DFT results

Compound & Space group & Theory & Remark & m$_e$* [mₑ] \\
\hline
K$_3$AlGa$_2$O$_6$ & C2/m, no. 12 & PBEsol & - & 0.35 \\
Mg$_2$SiSe$_4$ & I$\bar{4}$2m, no. 121 & MS-PBEl & - & 0.26 \\
Ba$_2$GeO$_4$ & Ama2, no. 40 & PBEsol & - & 0.40 \\
CsKAu2F8 & Imm2 & HSE06 & doubtful & 2.66 \\
Ca4SeSF4 & C2/m & r2SCAN & - & 0.62 \\
LiInSe2 & P-4m2 & r2SCAN & - & 0.19 \\
YSc2InN4 & Cmmm & HSE06 & - & 0.34 \\
Mg2CdZnSeS3 & Cm & vdW-DF-C09 & - & 0.18 \\